DFT results

HgCdTe2 in No. 160, Hg_Te⁰ (next to 1 Cd and 3 Hg), 28-atom simulation cell, with respect to the elemental phases
functional: DFT (PBEsol)
formation energy E_f: 1.93 eV

NiSbTe4 in No. 10, H_i⁰, 24-atom simulation cell, with respect to the elemental phases
functional: DFT (PBE)
formation energy E_f: 0.58 eV